tin selenide (SnSe₂) in I4/mcm, #140, (201) facet | r2SCAN+rVV10 | surface energy 0.3 J m-2
intermetallic Y₃Pd₄ in R-3, #148 | DFT (r2SCAN) | G-modulus 26 GPa | E 72 GPa
silver magnesium indium telluride (AgMg₂InTe₄) in I-42m, #121, Co atom occupying an In lattice site (Co_{In}) | r2SCAN+rVV10, against HSE06's band edges | acceptor energy level E_A measured from the top of the valence band 0.53 eV | ionisation energy of the defect's deepest level with respect to the closer band edge 0.53 eV | defect-related photoluminescence (PL) peak energy 1.39 eV | classical capture barrier height in the configuration coordinate diagram 3.68 eV
Ag4 Ge2 Hg1 S7 in Cc, #9 | hybrid DFT (HSE06) | computed minimum direct energy gap 1.68 eV | computed band gap with SOC 1.62 eV
Co4Ni3 in P63/m, double counting: fixed, kelvin: 600 | r2SCAN+DMFT at 600 K with a fixed double counting | percentage of magnetic-ion-derived states at the poorer edge of the DMFT gap E_g, reported as 0 if E_g is zero or set by a wide band 0.00 %
In2AsS in P4/mmm | r2SCAN+rVV10 | minimum swap energy ΔE_swap over pairs of unlike atoms 2.15 eV
As1 N1 Ru1 Th1 in P4/nmm, #129 | DFT (r2SCAN) | Wulff shape elongation 1 | flatness of the equilibrium crystal shape 1.45 | dominant facet family's share of the equilibrium crystal shape (ECS) area 31 % | weighted surface energy of the Wulff shape 1.44 J m-2 | energy of formation of a 5 nm nanocrystal -1.135 eV/atom | Wulff crystal sphericity 0.93
Mg6Ni in P-1, (100) surface, no spin | DFT (r2SCAN) | surface energy 0.8 J m-2
S3 Sb1 Sc1 in R3m, #160 | the RPA on parting layers (on PBEsol's orbitals, with r2SCAN+rVV10's spacing and relaxation) | exfoliation energy in the random phase approximation 20.3 meV/Å²
Al1 Ge1 O5 Y1 in Pbam, #55 | DFT (r2SCAN) | hole polaron level above the VBM 2.37 eV | self-trapping energy for holes 1.03 eV
Br1 Cl4 Nb1 in P-1, #2 | r2SCAN+rVV10 | formation energy from the elements -1.5 eV/atom
nickel zinc nitride (Ni₃ZnN) in Pm-3m, #221 | DFT (r2SCAN) | net magnetization 0.0 Bohr magnetons per atom